Simulation summary

PBEsol+D3(BJ) run on Hg2SiSe2S2 (space group P1) finished: electron effective mass = 0.16 m_e